Calculated properties

compound; symmetry; case; functional; remark; result
ordered Ge0.125Si0.875; P-4m2, no. 115; -1.5% uniaxial strain along [001]; DFT (PBEsol); -; "energy relative to the unstrained cell 1.663 meV/atom; uniaxial stress, positive in tension -1.723 GPa"
Zn2Cu2La; I4/mmm, no. 139; -; PET-OMAD-S (machine-learned potential); -; lowest optical phonon at the zone centre (negative if imaginary) 86.35 cm⁻¹
Li2TlAsBr6; R-3; -; DFT (PBEsol); -; "elastic constant C13 8.54 GPa; elastic constant C33 22.34 GPa; elastic constant C44 6.95 GPa; Poisson's ratio (Hill average) 0.266; longitudinal speed of sound in a polycrystal 2.526 km/s; transverse speed of sound in a polycrystal 1.425 km/s"
Al2CO; R-3m; at 6 GPa; LDA (VWN); -; calculated band gap 0.8 eV
Rb2CsAt3; P-3m1, no. 164; +0.5% biaxial strain in the (0001) plane; rSCAN; -; volume 58 Å³ per atom
NiCo2FeN; P4/mmm, no. 123; on the lattice of FeCo2PdN; DFT (r2SCAN); -; "density of states within about 0.2 eV of the Fermi level 0.663 states/eV per atom; spin polarisation near the Fermi level -71.46 %; largest spin moment on one atom 2.883 μB"
Th2N2Se; P-3m1, no. 164; -2% uniaxial strain along [1-100]; PBEsol+SOC; -; volume 20 Å³ per atom
Ti2GeN; P63/mmc, no. 194; -; TM; -; density of states within about 0.2 eV of the Fermi level 0.473 states/eV per atom
Ti3N; Cmmm, no. 65; on the lattice of Ti3O; DFT (PBEsol); without LO-TO splitting; highest zone-center phonon frequency 721 cm⁻¹
CrW2Se4Te2; P3m1, no. 156; -2.4% uniaxial strain along [0001]; mTASK; "not the ground state; doubtful"; calculated band gap 0.8 eV
ZnBaO2; Cmcm, no. 63; at 5 GPa; hybrid DFT (HSE06); -; calculated band gap 4.0 eV
BaMg2In2; I4/mmm; on the lattice of BaMg2Au2; MN15-L; -; density of states within about 0.2 eV of the Fermi level 0.630 states/eV per atom
KCP; Cc; -; DFT-LDA; -; formation energy 0.7 eV per atom
Cu2BaSe2; P-3m1, no. 164; -; HISS+SOC; without LO-TO splitting; highest zone-center phonon frequency 183 cm⁻¹
In2Si4O11; P-1, no. 2; -; r2SCAN+rVV10; -; volume 15 Å³ per atom
SrCdCu4O6; Pmm2; +3.6% biaxial strain in the (001) plane, other dimensions held; r2SCAN+D3(BJ); -; "density of states within about 0.4 eV of the Fermi level 0.308 states/eV per atom; energy relative to the unstrained cell 29.52 meV/atom; mean in-plane stress, positive in tension 10.42 GPa"